Simulation summary

Cu2GeTe2S (Imm2), (100) surface
functional: r²SCAN
E_vac − EF: 5.2 eV

orthorhombic MnHfSi2(110) slab (Pbam, No. 55)
functional: r²SCAN
E_vac − EF: 4.0 eV